First-principles data

PBEsol run on ZrTa₃N₆ [P2₁/m, no. 11] finished: density = 11.05 g/cm³, energy above competing phases = 1 meV/atom, states at Fermi level = 0.19 per eV per atom
HSEsol run on ordered Rb₀.₁₂₅K₁.₈₇₅BiCl₅ [P1, no. 1] finished: magnetic moment = 0.00 μB/atom
r²SCAN run on Tl3V5O14 [P31m] finished: formation energy = -2.24 eV/atom
r²SCAN run on Nb₂AlB₆ [P6/mmm, no. 191], (112̄1) surface finished: surface energy = 1.84 J/m2
r²SCAN run on NaZnGe [Imm2], (011) surface finished: surface energy = 0.46 J/m2
r2SCAN+rVV10 run on Li₂PoBr₆ [P3̄1m, no. 162] finished: formation energy = -1.09 eV/atom
r²SCAN run on Tm₂V₃Ge₄ [P2₁/c, no. 14] finished: bulk modulus = 105 GPa
r²SCAN run on Co₃Sn₅Ge [C2/m, no. 12], (110) surface finished: surface energy = 0.92 J/m2
r²SCAN run on Sr₄V₄O₁₁ [R3̄m, no. 166] finished: calculated band gap = 0.06 eV
PBEsol run on Ba₃LaIr₂O₉ [P6₃/mmc, no. 194] finished: magnetic moment = 0.00 μB/atom
r2SCAN+rVV10 run on Y₃GaO [Pnma, no. 62] finished: volume = 20.8 Å³/atom
HSE06 run on Cs₆InAs₃ [P2₁/m, no. 11] finished: calculated least direct gap = 1.27 eV, calculated band gap with spin-orbit coupling = 1.23 eV
r2SCAN+rVV10 run on CuHgTe₂ [I4̄2d, no. 122], (102) surface finished: surface energy = 0.44 J/m2
r2SCAN+rVV10 run on ordered CaHf₀.₇₅Ti₀.₂₅O₃ [I4mm, no. 107] finished: density = 5.87 g/cm³, energy above competing phases = 131 meV/atom, cohesive energy = 6.93 eV/atom
r2SCAN+rVV10 run on As₄S₄ [C2/c, no. 15] finished: calculated least direct gap = 2.03 eV
HSE06 run on ordered GeTe₀.₇₅S₀.₂₅ [Pmn2₁, no. 31] finished: formation energy = -0.05 eV/atom
r2SCAN+rVV10 run on KNa3Al4S6 [C2/m], (131) surface finished: ionization potential = 4.54 eV
HSEsol run on K₁₆LuBi₇Cl₄₀ [Cm, no. 8] finished: calculated band gap = 4.45 eV
r2SCAN+rVV10 run on GaSe [I4/mcm, no. 140] finished: magnetic moment = 0.00 μB/atom
DD-r2SCANH run on DyOBr [R3̄m, no. 166] (remark: 4f levels left out) finished: excess of the least direct gap over the band gap by DD-r2SCANH = 0.44 eV
r²SCAN run on CsAu₃Si₂ [Pmmn, no. 59], (100) surface finished: surface energy = 0.56 J/m2
r2SCAN+rVV10 run on ordered Cd₀.₈₇₅Zn₀.₁₂₅Te [F4̄3m, no. 216], Cu interstitial (Cuᵢ) (remark: may include the filling of a band) finished: binding energy of one added Cu atom = -2.12 eV
HSE06 run on CdGaSbTe [R3m, no. 160] finished: magnetic moment = 0.00 μB/atom
r²SCAN run on Cu₂NiO₄ [C2/c, no. 15] finished: volume = 9.6 Å³/atom